DFT results

Task: estimate the GGA-PBEsol result for MnZnS₂ in P4/mmm.
Answer: magnetic moment 1.06 μB/atom